Computed values

compound & space group & system & functional & remark & stable dopant charge state q (the only one) [e] \\
\hline
C-type Sc2O3 & - & Er dopant on a Sc site (Er_Sc), on the 24d site with 6 O neighbours at a mean 2.12 Å & r2SCAN with HSE06 band edges & - & 0.00 \\
zinc-blende CdTe & F-43m & interstitial Ar atom (Ar_i) & HSE06 & a lower state may be missing; this method missed its lab check & 0.00 \\